Relaxed structures from a DFT study of interstitial N at the C core of the basal 30° Shockley partial in SiC (P63mc)

They can include metastable forms and reference structures, such as a clean host or a free molecule. Learned potentials proposed many of the starting structures, and made any amorphous part.

The host after the guest has left (448 C and 448 Si atoms), relaxed in r2SCAN:
896
Lattice="19.1785 -20.1684 -0.681 18.2296 20.1684 0.7312 0 0 12.3107" pbc="T T T"
C 15.375 -0.337 0.018
C 19.051 -2.835 0.139
Si 20.816 -2.2 0.119
C 17.271 -17.958 0.197
Si 20.841 -17.335 0.208
C 15.563 -5.378 0.248
C 20.897 -5.354 0.232
Si 19.105 -4.729 0.214
C 13.743 -2.869 0.226
C 24.432 -2.799 0.176
Si 15.489 -2.224 0.152
Si 26.208 -2.136 0.191
C 10.105 -0.539 0.155
C 15.553 -15.435 0.285
C 20.892 -15.445 0.259
Si 19.116 -14.811 0.264
C 19.143 -12.915 0.291
C 24.508 -12.935 0.324
Si 15.586 -12.289 0.319
Si 20.928 -12.292 0.294
C 15.593 -10.404 0.316
C 20.933 -10.4 0.302
Si 17.37 -9.773 0.296
Si 22.715 -9.763 0.326
C 12.034 -7.892 0.339
C 17.363 -7.881 0.273
C 22.706 -7.861 0.316
Si 15.584 -7.262 0.284
Si 20.919 -7.244 0.278
Si 13.784 -4.76 0.282
Si 24.473 -4.695 0.273
C 13.806 -12.904 0.358
C 10.258 -10.389 0.418
C 26.289 -10.403 0.391
Si 12.038 -9.774 0.364
Si 10.255 -7.284 0.396
Si 26.285 -7.21 0.393
C 10.25 -5.409 0.393
C 26.281 -5.298 0.357
Si 10.225 -2.399 0.389
Si 28.071 -9.767 0.457
C 28.067 -7.854 0.48
Si 8.471 -4.803 0.503
Si 29.896 -4.698 0.544
C 31.674 -5.351 0.599
C 8.459 -2.925 0.563
C 29.941 -2.801 0.603
C 3.219 -2.848 0.672
Si 4.995 -2.227 0.662
Si 31.755 -2.192 0.692
C 5.082 -0.333 0.757
C 31.881 -0.297 0.839
Si 3.329 0.308 0.785
Si 35.422 0.32 0.845
Si 30.143 0.344 0.91
C 3.435 2.197 0.895
C 30.203 2.243 1.024
Si 7.1 2.746 1.012
Si 33.741 2.845 0.963
C 7.111 4.661 1.028
Si 5.317 5.324 0.984
Si 28.48 2.972 1.138
Si 10.7 5.302 1.147
Si 32.018 5.375 1.066
C 10.69 7.215 1.137
Si 7.114 7.861 1.053
C 8.939 2.107 1.165
C 28.491 4.828 1.158
Si 26.71 5.421 1.235
C 26.709 7.299 1.225
Si 12.473 7.851 1.209
Si 28.488 7.906 1.165
C 12.465 9.752 1.218
Si 24.928 10.401 1.22
C 24.932 12.284 1.214
C 24.997 2.253 1.309
Si 12.532 2.792 1.337
C 12.497 4.685 1.252
C 17.861 4.722 1.349
C 23.182 4.753 1.315
Si 16.072 5.344 1.319
Si 21.403 5.372 1.335
C 16.05 7.241 1.281
C 21.384 7.264 1.304
Si 17.826 7.873 1.3
Si 23.154 7.896 1.279
C 17.817 9.763 1.291
C 23.15 9.777 1.261
Si 14.249 10.388 1.263
Si 19.596 10.396 1.29
C 14.254 12.29 1.284
C 19.604 12.29 1.299
Si 12.473 12.923 1.25
Si 17.828 12.913 1.309
Si 23.158 12.903 1.267
C 17.853 14.803 1.343
C 23.173 14.784 1.301
Si 16.082 15.437 1.342
Si 21.409 15.427 1.34
Si 25.072 0.353 1.43
C 14.344 2.187 1.4
C 19.701 2.214 1.416
Si 17.911 2.833 1.412
Si 23.222 2.865 1.364
C 16.133 17.333 1.405
Si 17.923 17.962 1.425
C 18.04 -0.322 1.547
C 23.342 -0.297 1.516
Si 14.469 0.292 1.537
Si 19.795 0.319 1.516
C 18.003 19.858 1.507
C 12.718 -0.356 1.584
Si 9.164 0.239 1.573
C 19.935 -17.961 1.731
Si 18.169 -17.33 1.745
C 16.386 -2.844 1.701
C 21.73 -2.823 1.681
Si 18.144 -2.21 1.662
Si 23.5 -2.181 1.679
C 18.217 -15.44 1.797
Si 16.448 -14.805 1.823
Si 21.794 -14.814 1.807
C 21.82 -12.916 1.833
Si 18.253 -12.29 1.833
C 18.26 -10.402 1.835
Si 20.039 -9.768 1.836
C 14.7 -7.887 1.832
C 20.03 -7.872 1.818
Si 18.247 -7.253 1.806
C 12.911 -5.398 1.841
C 18.224 -5.365 1.764
C 23.582 -5.334 1.814
Si 16.438 -4.738 1.771
Si 21.782 -4.718 1.765
C 27.207 -2.72 1.812
Si 12.843 -2.243 1.756
C 16.472 -12.913 1.851
Si 12.925 -12.274 1.907
Si 23.609 -12.296 1.858
C 12.928 -10.396 1.896
C 23.611 -10.398 1.871
Si 14.705 -9.774 1.857
Si 25.394 -9.759 1.919
C 9.365 -7.891 1.948
C 25.388 -7.847 1.921
Si 12.922 -7.275 1.866
Si 23.598 -7.229 1.859
Si 11.136 -4.796 1.92
Si 27.192 -4.653 1.902
C 11.114 -2.922 1.906
Si 9.366 -9.77 1.965
Si 7.589 -7.278 2.018
Si 28.966 -7.223 2.036
C 7.592 -5.404 2.048
C 28.976 -5.317 2.052
Si 5.831 -4.757 2.11
Si 29.052 -2.159 2.143
Si 32.582 -4.722 2.162
C 5.847 -2.867 2.178
C 32.633 -2.825 2.23
Si 2.35 -2.21 2.228
Si 7.61 -2.248 2.153
Si 34.433 -2.201 2.271
C 2.428 -0.315 2.309
Si 0.672 0.317 2.327
Si 5.96 0.3 2.324
Si 27.635 0.55 2.344
C 7.646 -0.372 2.357
C 34.522 -0.306 2.372
Si 32.763 0.329 2.405
C 29.274 -0.292 2.454
C 6.117 2.18 2.49
C 32.846 2.219 2.497
Si 4.344 2.826 2.456
C 4.395 4.716 2.505
Si 31.093 2.862 2.565
C 31.126 4.751 2.611
Si 8.008 5.317 2.589
C 8.008 7.227 2.6
C 27.62 2.37 2.701
Si 9.829 2.802 2.714
C 9.808 4.691 2.678
Si 29.371 5.419 2.689
C 29.377 7.297 2.697
Si 9.795 7.854 2.667
C 9.788 9.759 2.687
Si 11.571 10.393 2.749
Si 25.851 2.918 2.819
C 25.827 4.792 2.792
Si 13.393 5.329 2.801
Si 24.054 5.397 2.838
C 13.373 7.231 2.764
C 18.719 7.253 2.845
C 24.044 7.283 2.815
Si 15.153 7.864 2.81
Si 20.492 7.882 2.841
Si 25.818 7.905 2.771
C 15.144 9.757 2.807
C 20.486 9.769 2.827
C 25.816 9.78 2.752
Si 16.926 10.392 2.828
Si 22.262 10.4 2.806
C 11.571 12.301 2.775
C 16.933 12.29 2.843
C 22.268 12.289 2.81
Si 15.154 12.914 2.832
Si 20.496 12.913 2.839
C 11.651 2.184 2.888
C 22.354 2.23 2.921
Si 15.235 2.82 2.936
Si 20.573 2.846 2.941
C 15.187 4.711 2.861
C 20.525 4.735 2.885
Si 18.742 5.358 2.882
C 15.179 14.807 2.865
C 20.518 14.8 2.874
Si 18.75 15.434 2.892
C 26.053 -0.246 2.984
Si 22.442 0.335 3.034
C 17.033 2.205 2.962
C 18.797 17.329 2.953
C 15.381 -0.331 3.1
C 20.695 -0.312 3.074
Si 11.831 0.293 3.122
Si 17.135 0.309 3.069
C 19.049 -2.834 3.215
Si 15.485 -2.219 3.228
Si 20.813 -2.199 3.196
C 10.141 -0.378 3.151
C 17.272 -17.957 3.274
Si 20.835 -17.331 3.285
C 20.888 -15.441 3.335
Si 19.114 -14.809 3.341
C 15.561 -5.374 3.325
C 20.896 -5.354 3.31
Si 19.104 -4.729 3.291
Si 24.479 -4.689 3.35
C 13.736 -2.859 3.295
C 24.448 -2.787 3.253
Si 26.236 -2.117 3.275
C 15.554 -15.434 3.362
C 13.807 -12.903 3.435
C 19.142 -12.914 3.368
C 24.501 -12.922 3.402
Si 15.586 -12.288 3.397
Si 20.926 -12.289 3.371
C 15.593 -10.403 3.393
C 20.933 -10.398 3.379
Si 12.037 -9.772 3.442
Si 17.369 -9.772 3.373
Si 22.715 -9.763 3.402
C 12.033 -7.89 3.417
C 17.362 -7.879 3.351
C 22.706 -7.862 3.393
Si 15.582 -7.259 3.361
Si 20.918 -7.244 3.356
C 26.283 -5.298 3.433
Si 13.781 -4.75 3.358
Si 10.214 -2.249 3.429
C 10.257 -10.387 3.495
C 26.289 -10.4 3.469
Si 28.072 -9.764 3.535
Si 10.255 -7.279 3.476
Si 26.286 -7.209 3.47
C 10.25 -5.407 3.473
C 28.068 -7.853 3.557
Si 8.483 -4.777 3.577
Si 29.894 -4.699 3.627
C 8.478 -2.902 3.639
C 31.673 -5.35 3.677
C 29.937 -2.803 3.694
Si 4.991 -2.217 3.742
C 3.216 -2.846 3.753
Si 31.75 -2.187 3.777
C 5.057 -0.324 3.843
C 31.862 -0.293 3.936
Si 3.318 0.314 3.868
Si 35.425 0.321 3.922
Si 8.623 0.271 3.979
Si 30.103 0.353 4.005
C 3.424 2.204 3.97
Si 33.741 2.846 4.04
C 30.206 2.241 4.108
Si 7.043 2.806 4.065
C 7.086 4.699 4.101
Si 5.302 5.345 4.06
Si 32.019 5.375 4.143
Si 7.112 7.865 4.131
C 8.833 2.157 4.157
Si 28.475 2.928 4.225
C 28.487 4.804 4.24
Si 10.709 5.324 4.235
C 10.694 7.23 4.221
Si 28.488 7.908 4.243
C 12.505 4.701 4.34
Si 26.712 5.416 4.313
C 26.71 7.296 4.303
Si 12.476 7.857 4.292
C 12.468 9.757 4.298
C 23.15 9.776 4.339
Si 14.251 10.39 4.341
Si 24.927 10.4 4.299
C 24.929 12.281 4.295
Si 12.473 12.923 4.328
Si 23.158 12.907 4.345
C 24.997 2.262 4.383
Si 12.546 2.808 4.427
Si 23.222 2.866 4.438
C 17.862 4.723 4.428
C 23.181 4.754 4.392
Si 16.073 5.346 4.401
Si 21.402 5.372 4.412
C 16.05 7.243 4.36
C 21.383 7.264 4.382
Si 17.826 7.873 4.379
Si 23.153 7.896 4.356
C 17.818 9.763 4.369
Si 19.596 10.397 4.368
C 14.255 12.291 4.361
C 19.604 12.291 4.378
Si 17.828 12.913 4.388
C 17.854 14.803 4.421
C 23.173 14.79 4.38
Si 16.082 15.437 4.42
Si 21.409 15.43 4.419
Si 25.11 0.37 4.49
C 14.356 2.195 4.484
C 19.702 2.215 4.495
Si 17.912 2.834 4.492
C 16.134 17.333 4.482
Si 17.924 17.963 4.503
C 18.043 -0.321 4.626
C 23.36 -0.288 4.576
Si 14.479 0.298 4.627
Si 19.795 0.319 4.595
C 18.006 19.858 4.585
Si 18.144 -2.21 4.738
C 12.741 -0.346 4.676
C 19.933 -17.959 4.81
Si 18.168 -17.329 4.824
C 18.224 -5.365 4.841
Si 16.439 -4.738 4.846
Si 21.783 -4.716 4.841
C 16.388 -2.845 4.775
C 21.732 -2.82 4.756
Si 12.84 -2.231 4.829
Si 23.504 -2.173 4.752
C 18.216 -15.44 4.875
Si 16.447 -14.805 4.901
Si 21.79 -14.811 4.884
C 16.471 -12.913 4.928
C 21.818 -12.913 4.91
Si 18.252 -12.29 4.91
Si 23.605 -12.291 4.936
C 18.26 -10.402 4.912
C 23.61 -10.394 4.95
Si 14.704 -9.772 4.935
Si 20.039 -9.768 4.913
C 14.698 -7.884 4.909
C 20.03 -7.872 4.896
Si 12.919 -7.268 4.942
Si 18.247 -7.253 4.883
Si 23.598 -7.229 4.935
C 12.904 -5.389 4.915
C 23.582 -5.334 4.888
C 27.198 -2.73 4.893
Si 12.925 -12.274 4.984
C 12.929 -10.396 4.973
Si 9.366 -9.769 5.043
Si 25.394 -9.757 4.997
C 9.365 -7.89 5.026
C 25.389 -7.845 4.999
Si 11.13 -4.758 4.985
Si 27.189 -4.657 4.98
C 11.1 -2.872 4.962
Si 7.591 -7.272 5.093
Si 28.966 -7.224 5.115
C 7.597 -5.397 5.12
C 28.974 -5.32 5.131
Si 5.836 -4.75 5.185
Si 32.584 -4.723 5.239
Si 7.632 -2.245 5.222
Si 29.023 -2.147 5.222
C 5.859 -2.861 5.254
C 32.639 -2.828 5.306
Si 2.352 -2.209 5.308
Si 34.435 -2.201 5.348
C 7.669 -0.36 5.4
C 2.429 -0.313 5.396
C 34.531 -0.306 5.447
Si 0.671 0.318 5.41
Si 5.956 0.302 5.401
C 29.163 -0.262 5.515
Si 32.776 0.331 5.474
Si 4.334 2.831 5.53
C 6.103 2.19 5.558
C 32.851 2.221 5.575
Si 31.098 2.864 5.639
C 4.388 4.721 5.581
Si 9.797 2.747 5.739
C 9.798 4.665 5.733
C 31.128 4.752 5.688
Si 8.004 5.319 5.661
C 8.009 7.23 5.677
Si 9.794 7.859 5.747
C 27.591 2.373 5.774
Si 29.372 5.422 5.758
C 13.375 7.23 5.848
C 29.378 7.298 5.771
Si 25.818 7.905 5.847
C 9.787 9.762 5.766
C 25.817 9.78 5.829
Si 11.571 10.395 5.828
C 11.63 2.159 5.943
Si 25.837 2.929 5.893
C 15.189 4.711 5.944
C 25.822 4.798 5.871
Si 13.394 5.325 5.888
Si 24.05 5.4 5.915
C 18.72 7.253 5.924
C 24.042 7.284 5.892
Si 15.154 7.864 5.89
Si 20.493 7.883 5.919
C 15.144 9.758 5.885
C 20.486 9.769 5.905
Si 16.926 10.392 5.906
Si 22.262 10.401 5.884
C 11.57 12.302 5.853
C 16.932 12.289 5.921
C 22.269 12.291 5.887
Si 15.154 12.914 5.91
Si 20.496 12.914 5.918
C 15.18 14.806 5.943
C 25.947 -0.284 6.039
C 17.035 2.205 6.043
C 22.358 2.23 5.999
Si 15.236 2.82 6.019
Si 20.576 2.846 6.019
C 20.527 4.735 5.963
Si 18.744 5.358 5.96
C 20.518 14.801 5.953
Si 18.75 15.435 5.971
C 18.797 17.33 6.033
Si 17.143 0.309 6.149
Si 22.454 0.335 6.103
Si 27.589 0.554 6.138
C 15.397 -0.334 6.181
C 20.703 -0.311 6.15
Si 11.807 0.262 6.2
C 19.05 -2.834 6.293
C 24.431 -2.799 6.332
Si 15.491 -2.222 6.303
Si 20.815 -2.199 6.273
Si 26.208 -2.136 6.346
C 17.272 -17.957 6.354
Si 20.836 -17.332 6.363
C 15.554 -15.435 6.441
C 20.888 -15.442 6.413
Si 19.114 -14.809 6.419
C 19.141 -12.914 6.445
Si 20.925 -12.289 6.449
C 17.363 -7.881 6.428
Si 15.584 -7.262 6.438
Si 20.918 -7.244 6.433
C 15.565 -5.379 6.401
C 20.897 -5.353 6.387
Si 13.786 -4.758 6.429
Si 19.105 -4.729 6.368
Si 24.473 -4.695 6.428
C 13.748 -2.873 6.361
C 13.807 -12.903 6.513
C 24.499 -12.921 6.479
Si 15.586 -12.288 6.474
C 15.593 -10.404 6.47
C 20.933 -10.398 6.457
C 26.288 -10.4 6.546
Si 12.038 -9.772 6.518
Si 17.37 -9.773 6.451
Si 22.714 -9.761 6.481
C 12.035 -7.89 6.493
C 22.706 -7.86 6.471
Si 10.258 -7.275 6.548
Si 26.285 -7.21 6.549
C 10.256 -5.401 6.545
C 26.281 -5.298 6.512
Si 10.243 -2.255 6.549
C 10.258 -10.389 6.572
Si 28.071 -9.765 6.614
C 28.067 -7.853 6.636
Si 8.488 -4.775 6.648
C 10.243 -0.463 6.577
Si 29.896 -4.698 6.7
C 8.492 -2.906 6.712
C 31.674 -5.35 6.754
C 3.225 -2.844 6.831
C 29.941 -2.801 6.759
Si 5.005 -2.22 6.818
Si 31.754 -2.191 6.847
C 5.084 -0.325 6.934
Si 8.679 0.268 6.896
C 31.881 -0.297 6.995
Si 3.33 0.313 6.952
Si 35.423 0.321 7.003
C 3.426 2.204 7.049
Si 30.143 0.345 7.065
Si 7.041 2.806 7.124
Si 33.741 2.845 7.119
Si 5.299 5.346 7.135
C 8.821 2.152 7.197
C 30.203 2.243 7.179
C 7.082 4.699 7.174
Si 32.018 5.375 7.222
Si 7.11 7.865 7.207
Si 28.48 2.972 7.293
C 28.491 4.828 7.313
Si 10.7 5.305 7.298
C 10.691 7.218 7.294
Si 28.489 7.906 7.32
C 12.493 4.671 7.42
Si 26.71 5.421 7.39
C 16.052 7.243 7.439
C 26.709 7.298 7.38
Si 12.474 7.854 7.369
Si 23.154 7.896 7.434
C 12.466 9.755 7.376
C 17.818 9.763 7.447
C 23.151 9.776 7.416
Si 14.249 10.389 7.419
Si 19.596 10.397 7.446
Si 24.928 10.401 7.376
C 14.254 12.29 7.439
C 24.931 12.284 7.371
Si 12.473 12.923 7.406
Si 23.16 12.909 7.422
C 24.997 2.253 7.464
Si 12.516 2.76 7.491
Si 23.222 2.865 7.519
C 17.863 4.723 7.507
C 23.182 4.753 7.47
Si 16.075 5.345 7.48
Si 21.403 5.371 7.491
C 21.384 7.264 7.46
Si 17.827 7.873 7.457
C 19.603 12.291 7.455
Si 17.827 12.913 7.465
C 17.853 14.803 7.499
C 23.178 14.794 7.457
Si 16.082 15.437 7.498
Si 21.413 15.431 7.496
Si 25.072 0.353 7.585
C 14.344 2.181 7.563
C 19.704 2.214 7.573
Si 17.915 2.833 7.571
C 16.133 17.333 7.561
Si 17.923 17.963 7.582
C 12.793 -0.384 7.739
C 18.047 -0.322 7.707
C 23.341 -0.297 7.671
Si 14.502 0.286 7.711
Si 19.799 0.319 7.674
C 18.005 19.859 7.667
C 21.729 -2.823 7.836
Si 18.145 -2.211 7.817
Si 23.5 -2.181 7.835
C 19.938 -17.961 7.891
Si 18.171 -17.33 7.903
C 18.225 -5.366 7.919
Si 16.44 -4.741 7.924
Si 21.782 -4.718 7.92
C 16.388 -2.847 7.854
Si 12.871 -2.259 7.894
C 18.218 -15.44 7.953
Si 16.448 -14.806 7.979
Si 21.792 -14.813 7.962
C 16.472 -12.913 8.006
C 21.818 -12.915 7.988
Si 18.253 -12.291 7.989
Si 23.605 -12.29 8.014
C 18.261 -10.403 7.99
C 23.61 -10.394 8.028
Si 14.706 -9.775 8.012
Si 20.04 -9.769 7.992
C 14.702 -7.889 7.987
C 20.031 -7.873 7.974
Si 12.925 -7.276 8.019
Si 18.248 -7.254 7.961
Si 23.597 -7.23 8.015
C 12.917 -5.401 7.993
C 23.582 -5.334 7.969
C 27.207 -2.72 7.967
Si 12.925 -12.275 8.062
C 12.929 -10.397 8.051
Si 9.367 -9.77 8.118
Si 25.394 -9.758 8.075
C 9.367 -7.891 8.1
C 25.388 -7.847 8.077
Si 11.143 -4.791 8.069
Si 27.191 -4.653 8.057
C 11.138 -2.927 8.051
Si 7.594 -7.273 8.169
Si 28.966 -7.222 8.192
C 7.603 -5.396 8.195
C 28.976 -5.317 8.207
Si 5.843 -4.751 8.262
Si 32.582 -4.722 8.318
C 5.877 -2.857 8.334
Si 7.659 -2.248 8.276
Si 29.052 -2.159 8.299
C 32.633 -2.825 8.386
Si 2.353 -2.209 8.383
Si 34.432 -2.201 8.427
C 7.771 -0.358 8.402
C 2.437 -0.314 8.475
C 34.521 -0.306 8.528
Si 0.677 0.318 8.488
Si 6.002 0.296 8.484
Si 27.635 0.55 8.499
C 29.274 -0.292 8.609
Si 32.763 0.329 8.56
C 6.115 2.185 8.633
Si 4.34 2.826 8.607
C 32.846 2.219 8.653
Si 31.093 2.861 8.72
C 4.392 4.718 8.659
Si 7.997 5.318 8.736
Si 9.773 2.754 8.78
C 9.791 4.66 8.804
C 31.126 4.75 8.766
Si 29.371 5.419 8.844
C 8.007 7.227 8.753
Si 9.793 7.849 8.823
C 9.788 9.756 8.843
C 27.62 2.369 8.856
C 25.828 4.792 8.947
C 13.372 7.222 8.922
C 29.377 7.296 8.851
Si 25.819 7.905 8.926
C 25.817 9.78 8.906
Si 11.57 10.393 8.905
C 11.57 12.301 8.93
C 11.563 2.07 9.02
Si 25.851 2.918 8.974
C 15.186 4.707 9.019
C 20.526 4.735 9.041
Si 13.388 5.315 8.957
Si 18.744 5.358 9.038
Si 24.054 5.397 8.993
C 18.721 7.253 9.002
C 24.044 7.282 8.97
Si 15.152 7.861 8.967
Si 20.493 7.882 8.997
C 15.143 9.755 8.963
C 20.486 9.769 8.982
Si 16.925 10.391 8.984
Si 22.262 10.401 8.96
C 16.931 12.289 8.999
C 22.268 12.289 8.962
Si 15.153 12.914 8.988
Si 20.495 12.913 8.994
C 15.179 14.807 9.021
C 20.518 14.8 9.028
Si 18.75 15.435 9.047
C 26.053 -0.246 9.139
C 17.033 2.203 9.119
C 22.355 2.23 9.077
Si 15.231 2.815 9.091
Si 20.575 2.846 9.097
C 18.799 17.33 9.109
C 20.697 -0.312 9.232
Si 11.733 0.105 9.188
Si 17.147 0.308 9.232
Si 22.444 0.335 9.19
C 15.404 -0.34 9.267
C 17.272 -17.958 9.431
Si 20.845 -17.336 9.444
Si 19.104 -4.73 9.447
C 19.049 -2.835 9.372
C 24.448 -2.787 9.408
Si 15.495 -2.227 9.386
Si 20.813 -2.199 9.352
Si 26.236 -2.117 9.43
C 15.554 -15.435 9.518
C 20.893 -15.445 9.493
Si 19.117 -14.811 9.498
C 19.143 -12.916 9.524
Si 20.928 -12.292 9.528
C 15.594 -10.405 9.548
C 20.933 -10.4 9.536
Si 17.371 -9.774 9.529
C 17.364 -7.882 9.506
C 22.706 -7.863 9.549
Si 15.585 -7.264 9.516
Si 20.918 -7.245 9.512
C 15.567 -5.38 9.481
C 20.896 -5.354 9.466
Si 13.789 -4.762 9.51
Si 24.479 -4.689 9.505
C 13.749 -2.874 9.453
C 13.807 -12.904 9.591
C 24.497 -12.92 9.556
Si 15.586 -12.289 9.552
C 10.258 -10.388 9.65
C 26.288 -10.403 9.625
Si 12.039 -9.775 9.596
Si 22.714 -9.764 9.56
C 12.037 -7.894 9.571
Si 10.258 -7.29 9.627
Si 26.285 -7.21 9.625
C 10.261 -5.421 9.623
C 26.283 -5.298 9.588
Si 10.317 -2.248 9.597
Si 28.071 -9.767 9.69
C 28.067 -7.854 9.712
Si 8.506 -4.781 9.715
C 31.673 -5.351 9.833
Si 29.894 -4.699 9.782
C 8.53 -2.885 9.775
C 29.937 -2.803 9.849
C 3.223 -2.846 9.904
Si 5.001 -2.226 9.888
Si 31.749 -2.187 9.932
Si 8.565 0.384 9.921
C 5.108 -0.333 10.01
Si 3.344 0.308 10.028
C 31.861 -0.293 10.091
Si 35.424 0.32 10.077
C 3.442 2.197 10.132
Si 30.103 0.353 10.16
Si 7.026 2.827 10.203
Si 33.741 2.846 10.196
Si 5.297 5.349 10.214
C 8.798 2.204 10.261
C 30.205 2.241 10.263
C 7.075 4.709 10.256
Si 32.02 5.375 10.299
Si 7.111 7.86 10.287
Si 28.475 2.928 10.38
C 28.487 4.803 10.395
Si 10.693 5.284 10.377
C 10.688 7.203 10.373
Si 12.47 7.847 10.444
Si 28.488 7.908 10.398
C 24.931 12.282 10.446
C 24.997 2.262 10.539
C 12.488 4.655 10.48
C 23.181 4.754 10.547
Si 26.712 5.416 10.468
C 16.051 7.241 10.515
C 21.384 7.264 10.537
C 26.71 7.296 10.458
Si 17.827 7.873 10.534
Si 23.154 7.896 10.511
C 12.464 9.75 10.452
C 17.817 9.762 10.524
C 23.15 9.776 10.493
Si 14.248 10.387 10.496
Si 19.596 10.396 10.523
Si 24.928 10.4 10.453
C 14.253 12.289 10.517
C 19.603 12.29 10.532
Si 12.473 12.922 10.484
Si 17.827 12.913 10.542
Si 23.159 12.904 10.495
C 23.174 14.786 10.526
Si 25.111 0.37 10.646
C 14.334 2.176 10.629
Si 12.509 2.745 10.552
Si 17.913 2.833 10.647
Si 23.223 2.866 10.594
C 17.863 4.723 10.584
Si 16.073 5.343 10.554
Si 21.404 5.372 10.568
C 17.853 14.803 10.576
Si 16.082 15.437 10.575
Si 21.41 15.428 10.571
C 16.134 17.332 10.637
C 23.361 -0.288 10.732
C 19.702 2.214 10.651
Si 17.923 17.963 10.658
C 18.005 19.858 10.74
C 12.71 -0.389 10.799
C 18.048 -0.323 10.787
Si 14.463 0.285 10.759
Si 19.798 0.319 10.754
C 16.389 -2.848 10.936
C 21.733 -2.82 10.911
Si 18.146 -2.211 10.897
Si 23.504 -2.173 10.907
C 19.937 -17.962 10.966
Si 18.17 -17.331 10.979
C 18.218 -15.441 11.031
Si 21.798 -14.82 11.043
Si 18.248 -7.254 11.039
C 18.225 -5.366 10.998
C 23.583 -5.334 11.043
Si 16.44 -4.741 11.004
Si 21.784 -4.716 10.997
C 27.198 -2.73 11.048
Si 12.859 -2.267 10.993
Si 16.448 -14.806 11.057
C 16.472 -12.914 11.084
C 21.822 -12.92 11.067
Si 12.925 -12.275 11.139
Si 18.253 -12.291 11.066
Si 23.609 -12.296 11.094
C 12.929 -10.397 11.129
C 18.261 -10.403 11.068
C 23.611 -10.398 11.107
Si 14.706 -9.775 11.09
Si 20.039 -9.769 11.07
C 14.702 -7.888 11.065
C 20.031 -7.873 11.052
Si 12.924 -7.277 11.098
Si 23.598 -7.23 11.091
C 12.914 -5.4 11.073
Si 11.139 -4.8 11.138
Si 27.189 -4.657 11.135
C 11.122 -2.923 11.136
Si 9.366 -9.772 11.198
Si 25.394 -9.759 11.152
C 9.366 -7.893 11.18
C 25.388 -7.846 11.154
Si 7.593 -7.276 11.243
Si 28.966 -7.225 11.27
C 7.599 -5.395 11.264
C 28.974 -5.321 11.286
Si 5.825 -4.776 11.336
Si 7.61 -2.36 11.343
Si 32.584 -4.724 11.394
C 5.841 -2.892 11.403
Si 29.023 -2.147 11.377
C 7.716 -0.475 11.41
C 32.638 -2.828 11.461
Si 2.352 -2.211 11.459
Si 34.435 -2.202 11.503
C 2.432 -0.316 11.543
C 9.126 -0.249 11.485
C 34.529 -0.307 11.602
Si 0.673 0.316 11.561
Si 6.015 0.28 11.569
Si 32.775 0.33 11.629
C 29.163 -0.262 11.67
C 6.162 2.16 11.728
C 32.85 2.221 11.73
Si 4.361 2.811 11.696
C 4.404 4.705 11.74
Si 31.097 2.864 11.794
C 31.128 4.752 11.843
Si 8.004 5.303 11.82
C 8.009 7.218 11.834
C 27.591 2.373 11.93
Si 9.801 2.707 11.918
C 9.791 4.632 11.896
Si 29.372 5.422 11.913
C 29.378 7.298 11.926
Si 9.792 7.849 11.899
C 9.787 9.755 11.919
Si 25.837 2.929 12.049
C 25.822 4.798 12.026
Si 13.387 5.313 12.026
C 13.371 7.22 11.994
C 24.042 7.284 12.048
Si 15.151 7.86 12.042
Si 25.818 7.904 12.003
C 15.142 9.755 12.04
C 25.817 9.779 11.984
Si 11.57 10.391 11.982
Si 22.262 10.4 12.038
C 11.57 12.299 12.008
C 22.269 12.289 12.04
C 11.623 2.122 12.101
C 15.184 4.705 12.092
C 20.527 4.735 12.118
Si 18.744 5.358 12.115
Si 24.051 5.4 12.071
C 18.721 7.253 12.079
Si 20.493 7.882 12.074
C 20.486 9.769 12.06
Si 16.924 10.391 12.061
C 16.932 12.288 12.076
Si 15.153 12.913 12.065
Si 20.496 12.912 12.071
C 15.18 14.806 12.098
C 20.518 14.8 12.106
Si 18.75 15.434 12.125
C 25.947 -0.284 12.195
C 17.028 2.202 12.193
C 22.358 2.23 12.154
Si 15.227 2.814 12.163
Si 20.576 2.846 12.175
C 18.798 17.329 12.186
C 20.705 -0.312 12.307
Si 11.819 0.234 12.305
Si 17.132 0.307 12.3
Si 22.455 0.335 12.259
Si 27.59 0.554 12.293
